[ωB97X-D3(BJ)] oxidative addition reaction RuH2(PF3)3 + H2 → RuH4(PF3)3 in the gas phase (remark: a species has a lower, rearranged form): Hirshfeld partial charge on Ru in the reaction product = 0.02 e
[transition-state theory on r²SCAN+rVV10 (no better than guessing on published processes)] bare (100) face of TiN vs. amorphous SiO2 with 4.1 OH per nm², initial uptake of bis(cyclopentadienyl)ruthenium after the inhibitor aniline (100 Pa; a full layer wherever it stays), partial pressure of the precursor: 10 Pa (remark: this method missed its lab check on sticking probabilities; first steps on ideal surfaces, not a film's selectivity; one patch of a glass that a learned potential made; the slab has a lower form; this approach missed its lab check on selectivity; uptake on TiN(100) may be too low): log₁₀ of the uptake selectivity ratio, TiN(100) over SiO2, at 150 °C = -23.9, log₁₀ of the uptake selectivity ratio, TiN(100) over SiO2, at 250 °C = -20.1, log₁₀ of the uptake selectivity ratio, TiN(100) over SiO2, at 350 °C = -17.5
[r2SCAN] amorphous In-Ga-Zn-O (In:Ga:Zn = 4:2:3), In atom (bonded to 6 O; 2.73 Å from the defect) at interstitial H (charge -1; as a hydroxyl; nearest metals Zn at 2.3 Å, Zn at 2.5 Å, Zn at 2.7 Å, In at 2.7 Å and In at 2.8 Å) (remark: not checked against measurements; a learned potential made the glass; it may ionize in a larger cell; metals trap two of the electrons, and in HSE06 such forms are almost never as stable as charge +1; without the cell's charged background, about 0.2 eV higher per unit of positive charge; with the core hole its sign may differ): initial-state chemical shift of the In 1s binding energy from its mean in the defect-free film = 0.23 eV, In 1s binding energy shift in the initial-state approximation, relative to the same atom without the defect = 0.12 eV
[r²SCAN + Boltzmann transport] fcc Al(100) roughened by 0.5 monolayer of its own atoms on random lattice sites, mean of 2 samples, 128 Å² surface cell (remark: this method missed its lab check): complement of the specularity parameter, 1 - p (0 for specular scattering) = 0.657, (ρ − ρ_bulk)·d per surface of a thick film = 7.43 μΩ cm nm
[transition-state theory on optB88-vdW//r²SCAN+rVV10] clean Co(0001) surface, tetrakis(dimethylamido)hafnium adsorbed on a full inhibitor layer of 3-hexyne (bound by hexyne → C6H9* + ½ H2; 3.4 per nm²), less one molecule per cell,, at a gas pressure of 10 Pa, in a 1.47 nm² simulation cell (remark: not checked against measurements; with estimated vibrations): log10(θ) at adsorption-desorption equilibrium for the intact molecule, 250 °C, reactions ignored = -6.1
[scalar-relativistic r²SCAN] an isolated pair of neutral Co and Ta atoms, lowest electronic state found, relative to the separate atoms (remark: not checked against measurements): two-body interaction energy at 0.3 Å separation = 10741.9 eV, two-body interaction energy at 0.35 Å separation = 7099.8 eV, two-body interaction energy at 0.4 Å separation = 4783.4 eV, two-body interaction energy at 0.45 Å separation = 3320.7 eV, two-body interaction energy at 0.5 Å separation = 2371.0 eV, two-body interaction energy at 0.6 Å separation = 1269.6 eV
[r2SCAN] B1 MgO, substitutional boron impurity at the magnesium site (BMg): unpaired electron count at charge +1 = 0.0, unpaired electron count at charge 0 = 1, unpaired electron count at charge -1 = 0.0, on-site magnetic moment of B in the 0 charge state, integrated over the PAW sphere = 0.42 μ_B
[ωB97M-V//ωB97X-D3(BJ)] gas-phase dissociative ionization e⁻ + SiBr(NMe2)3 → SiBr(NMe2)2⁺ + NMe2 + 2 e⁻ (remark: not checked against measurements): 0 K thermochemical threshold energy = 9.93 eV
[r²SCAN+rVV10] single Ca atom on freestanding pristine monolayer MoTe2 in the 1H phase (remark: this method missed its lab check): E_bind at the most favourable binding site, free-atom reference, positive when bound = 1.39 eV, ETS − E_free atom for penetration through the sheet = 0.51 eV, E_f at the lowest-energy site (μ_Ca = bulk Ca) = 0.84 eV, energy relative to bulk Ca at the transition state for passing through = 2.74 eV
[r²SCAN ΔSCF on r²SCAN+rVV10 geometries] OH-terminated amorphous HfO2 (6.7 OH nm⁻²), C atom (bonded to 2 H and 2 C; one of 2 alike) of intact adsorbed BuNH2, adsorbed at an areal density of 0.84/nm² (remark: its lab check passed, but had no case like this; one small patch, and a learned potential made the glass): C 1s binding energy (referenced to the vacuum level of the adsorbate-free surface, calibrated to one measured line) = 289.64 eV
[r²SCAN+rVV10] bare TiN(100) slab, reaction [C2H6N]* + Mo(PhEt)2 → [C2H6N]Mo(PhEt)* + PhEt (Mo(PhEt)2 = bis(ethylbenzene)molybdenum) at a full inhibitor layer of bis(dimethylamino)dimethylsilane (bound by SiMe2(NMe2)2 → SiC4H12N* + C2H6N*; 1.1 per nm²), less one molecule per cell,, 1.78 nm² supercell (remark: not checked against measurements; a structure isn't fully relaxed; from a constrained structure, not a true saddle; its electronic state is in doubt; the true top may be higher): ΔETS (vs. separated reactants) = 1.30 eV
[r2SCAN] Ru on W's site in amorphous WN, mean over sites (remark: a learned potential made the glass): q_Bader(Ru) = 0.54 e, volume enclosed by the zero-flux surfaces around Ru = 14.3 Å³, Ru magnetic moment = 0.0 μ_B, distance from Ru to its nearest neighbor = 2.03 angstrom
[r²SCAN+rVV10] SiH2Cl2 adsorbed on Ru(0001)-(2×2)-O with 0.25 ML O in hcp hollows, molecular adsorbate, areal density 0.99 nm⁻² (remark: at best metastable, as a reacted form is lower in r2SCAN+rVV10): deformation energy of the surface = 0.03 eV, adsorbate strain energy (distortion/interaction analysis) = 0.06 eV, interaction energy between the distorted adsorbate and distorted surface = -0.92 eV, dispersion component of the adsorption energy from the nonlocal correlation functional = -0.38 eV, change in zero-point energy upon adsorption = 0.01 eV, highest normal-mode wavenumber of the adsorbate in the harmonic approximation = 2308 1/cm
[ωB97X-D3(BJ)] gaseous ScCl3(OMe2)⁺, doublet, cation of: trichloro(dimethyl ether)scandium: shortest centre–ligand Sc–Cl bond distance = 2.227 angstrom, maximum centre-to-ligand Sc–Cl distance = 2.379 angstrom, interatomic distance d(Sc-O) = 2.059 angstrom, smallest chlorine–scandium–chlorine angle = 67 deg, ∠(Cl–Sc–Cl)_max = 125 deg, minimum Cl-Sc-O angle = 111 deg
[r²SCAN + defect scattering theory] Al5W (P6322), off-center Cl on Al's site, the 6g Al site (remark: not checked against measurements; only the initial slope, as a whole at.% may add far less): orientationally averaged specific residual resistivity (dilute limit) = 26.7 μΩ cm per at.%, a-axis residual resistivity per atomic percent in the dilute limit = 26.5 μΩ cm per at.%, out-of-plane (c-axis) residual resistivity per at.%, dilute limit = 27.1 μΩ cm per at.%
[r²SCAN on HSE06 geometries] wurtzite GaN (P6_3mc, hexagonal), substitutional sodium impurity at the gallium site (NaGa), charge -1, spin 1/2, about Cs symmetry, nucleus: N with 4 Ga at 1.94 to 1.96 Å, 2.93 Å from the atom with the most spin, mean of 2 alike: CQ(¹⁴N) = 0.16 MHz, spin density integrated over the atom's Voronoi cell = 0.051 electrons
[r2SCAN] amorphous In2O3, O atom (neighbours In at 2.12 Å (which has 5 O), In at 2.15 Å (5 O), In at 2.24 Å (4 O), In at 2.43 Å (5 O); 2.59 Å from the defect) at interstitial H (charge -1; as H on metal; nearest metals In at 1.9 Å, In at 1.9 Å, In at 2.6 Å, In at 2.6 Å and In at 3.8 Å) (remark: such values missed their lab check; a learned potential made the glass; usually not the lowest form at this charge): NQCC C_Q for ¹⁷O = 2.00 MHz, quadrupolar asymmetry = 0.73
[r2SCAN] amorphous In-Ga-Zn oxide (In:Ga:Zn = 2:1:3), In atom (bonded to 6 O; 3.39 Å from the defect) at interstitial H (charge -1; as H on metal; nearest metals Zn at 1.6 Å, Zn at 1.7 Å, In at 2.9 Å, In at 3.1 Å and Zn at 3.3 Å) (remark: not checked against measurements; a learned potential made the glass; usually not the lowest form at this charge; without the cell's charged background, about 0.2 eV higher per unit of positive charge; with the core hole its sign may differ): initial-state chemical shift of the In 1s binding energy from its mean in the defect-free film = 0.26 eV, In 1s binding energy shift in the initial-state approximation, relative to the same atom without the defect = -0.09 eV
[r²SCAN+rVV10] monoclinic HfO2, space group P21/c, doped with gadolinium (6.25% of cation sites) and containing 1.56% compensating oxygen vacancies, epitaxially strained to the (001) plane of the polar phase at -3% biaxial strain, in its own lowest-energy orientation, single Hf30Gd2O63 SQS: mass density = 10.367 g/cm3, effective polar phonon frequency = 363 1/cm
[rev-vdW-DF2] tricarbonyl(2,3-dimethylbutadiene)ruthenium adsorbed on bare RuAl(110), molecular adsorbate, areal density 1.00 nm⁻² (remark: the same calculation in r2SCAN+rVV10 missed its lab check; at best metastable, as a reacted form is lower in r2SCAN+rVV10): adsorption energy (negative if bound) = -3.98 eV
[r²SCAN+rVV10] clean strained Ge(001)-(2×1), ε∥ = −3.0%, reaction PH3(g) → PH2* + H* (dissociative adsorption) at the two atoms of one dimer (bare Ge and bare Ge), 2.41 nm² surface cell: d(P–Ge) at the TS (bond formed) = 2.35 angstrom, d(H–Ge) at the TS (bond formed) = 1.93 angstrom, R(P-H) in the transition-state geometry, bond broken = 1.65 angstrom, lower bound on the imaginary mode frequency at the first-order saddle point = 891 1/cm
[r²SCAN on r²SCAN+rVV10 geometries] clean Pt(111) surface, adsorbed product of the step Ru(dmbd)(CO)3 → C9H9O3Ru* + H* (Ru(dmbd)(CO)3 dissociates at a C-H bond of one of the diene's methyls; dmbd = 2,3-dimethylbutadiene), adsorbed at an areal density of 0.94/nm² (remark: the program warned about the relaxation's electronic state; the product may have lower forms): Φ (with adsorbate) = 4.70 eV
[PBEsol] wurtzite-type GaN with lanthanum substituted on 41.7% of the cation sites, unstressed, disorder represented by a single Ga28La20N48 quasirandom cell (remark: the same calculation in r2SCAN+rVV10 missed its lab check): ε∞,⊥ = 7.79, ε∞,∥ = 7.78
[r2SCAN] amorphous In-Zn oxide (In:Zn = 2:1), O atom (bonded to 3 In; 2.58 Å from the defect) at an O vacancy holding one H (charge -1; as H on metal; the missing O was bonded to 3 In; nearest metals In at 1.5 Å, In at 2.1 Å, In at 2.4 Å, Zn at 2.4 Å and In at 3.6 Å) (remark: such values missed their lab check; a learned potential made the glass; it may ionize in a larger cell; metals trap two of the electrons, and in HSE06 such forms are almost never as stable as charge +1; includes a lasting rearrangement of the glass): NQCC C_Q for ¹⁷O = 4.63 MHz, quadrupolar asymmetry = 0.20
[HSE06] monoclinic ZrO2 (P2_1/c, monoclinic), carbon–hydrogen defect pair (C_O–H_i), charge 0, spin 1/2, on the O site with 3 Zr at a mean 2.09 Å, about C1 symmetry, nucleus: O with 4 Zr at 2.16 to 2.27 Å, 2.88 Å from the atom with the most spin (remark: this charge is never the stable one): a_iso(¹⁷O) = -11.9 MHz, anisotropic part b of the ¹⁷O hyperfine interaction (A∥ = a_iso + 2b) = -4.23 MHz, eQV_zz/h at the ¹⁷O nucleus = -0.72 MHz, η_EFG = 0.65, spin density integrated over the atom's Voronoi cell = 0.030 electrons, s-projected spin magnetization within the atom's PAW sphere = 0.001 electrons
[PBEsol] B2 NiAl, substitutional cobalt impurity at the nickel site (CoNi) (remark: not checked against measurements): isotropic elastic dipole (positive for lattice expansion) = -0.9 eV
[ωB97M-V/SMD//B3LYP-D4 with no outer waters] aqueous-phase [Cu(OH)(H2O)5]+, oct., spin mult. 2: ε_HOMO = -10.103 eV, lowest virtual orbital energy εL (possibly a diffuse state) = -0.353 eV, continuum solvation energy = -352.3 kJ mol⁻¹, total dipole moment (COM origin) = 8.16 D
[rev-vdW-DF2] reaction HMe-amd* → Me-amd* + H* on Co/Si-terminated CoSi(100), HMe-amd: N,N'-dimethylacetamidine, Me-amd: N,N'-dimethylacetamidinate: breaking N-H bond distance at the TS = 1.38 angstrom, ν‡ (magnitude of the imaginary frequency, fixed slab) = 1141 1/cm, transition-state net Bader charge of the adsorbate = -0.41 e, zero-point vibrational energy correction to the forward reaction barrier = -0.17 eV
[RPBE + dilute-defect thermodynamics] HfAl (Cmcm), Hf on Al's site (remark: not checked against measurements): effective defect formation energy in the stoichiometric compound at low temperature = 1.18 eV
[r²SCAN-D4//ωB97X-D3(BJ)] gas-phase reaction Si(CH3)2(N(CH3)2)2 + SiH3OH → Si(CH3)2(OSiH3)(N(CH3)2) + HN(CH3)2, second reactant: a molecular model of a lone silanol, in its smallest model; surface modeled: silica (remark: not checked against measurements): enthalpy of reaction at 298 K = -68.3 kJ mol⁻¹
[transition-state theory on optB88-vdW//r²SCAN+rVV10 (no better than guessing on published processes)] clean Cu(111) surface versus an a-SiO2 surface with 4.1 OH groups per nm², initial uptake of trimethylaluminium after the inhibitor (dimethylamino)trimethylsilane (100 Pa; a layer with a one-molecule gap in each cell wherever it stays), partial pressure of the precursor: 10 Pa (remark: r2SCAN+rVV10 missed its lab check on sticking probabilities; first steps on ideal surfaces, not a film's selectivity; one patch of a glass that a learned potential made; the limits are for a further step that takes 1 s or no time; the slab has a lower form; this approach missed its lab check on selectivity; uptake on Cu(111) may be too high; uptake on SiO2 is rough): lower bound on log10(r_uptake on Cu(111) / r_uptake on SiO2) at 150 °C = -6.1, lower bound on log10(r_uptake on Cu(111) / r_uptake on SiO2) at 250 °C = -4.7, upper bound on log10 of the uptake-rate ratio, Cu(111) to SiO2, at 150 °C = 2.5, upper bound on log10 of the uptake-rate ratio, Cu(111) to SiO2, at 250 °C = 3.1
[ωB97X-D3(BJ)] gaseous YH(OMe)2, name: hydridodimethoxoyttrium: Hirshfeld partial charge on yttrium = 0.92 e, Hirshfeld charge of the lone H atom attached to the central Y atom = -0.28 e, Hirshfeld charge per OMe ligand = -0.32 e